Simulation summary

Formula	Case	Functional	Remark	Result
gas-phase dissociation HfCpBr3 → HfCpBr2 + Br	-	ωB97M-V//ωB97X-D3(BJ)	not checked against measurements	bond dissociation energy at 0 K 4.27 eV
gaseous SiCl2(NH2)⁺	singlet, cation of: amidodichlorosilicon	ωB97X-D3(BJ)	-	distance from central Si to ligand Cl 1.950 angstrom; interatomic distance d(Si-N) 1.633 angstrom; Cl-Si-Cl bond angle 121 degrees; angle subtended at Si by Cl and N 120 degrees